Calculated properties

[DFT (LDA)] tetragonal Br₄Li₂Zn [P-42m]: formation energy from the elements = -1.50 eV per atom
[DFT (r2SCAN)] monoclinic K₂S₃SeSnTh [Pm]: formation energy from the elements = -1.57 eV per atom
[HSE06+D3(BJ)] BeS [P63/mmc] (remark: doubtful: it includes the strain energy of another functional's geometry): formation energy from the elements = -0.77 eV per atom [experiment: BeS (F-43m): formation enthalpy = -55.8 kcal/mol (298 K)]
[TM] monoclinic Br₄K₂NaRb [P2/m]: formation energy from the elements = -1.86 eV per atom
[hybrid DFT (HSE06)] Au3PS4 [Pmn21]: formation energy from the elements = -0.06 eV per atom
[DFT (r2SCAN)] rhombohedral ordered SrTe₀.₂₅Se₀.₇₅ [R-3m]: formation energy from the elements = -2.28 eV per atom
[DFT (LDA)] PbAl2Si2O8 [P-3]: formation energy from the elements = -3.02 eV per atom
[DFT-PBEsol] orthorhombic Al₂AsIn₂PSb₂ [Fmm2]: formation energy from the elements = -0.18 eV per atom